{"compound": "Hf2NiGa3", "space_group": "R-3m, #166", "method": "r²SCAN", "mean atomic volume [Å3/atom]": 15.7}
{"compound": "Pr3SbTe2", "space_group": "Immm, #71", "system": "wavelength: 633, thickness: 10", "method": "PBEsol, from the optical spectrum", "Drude plasma frequency [eV]": 4.69}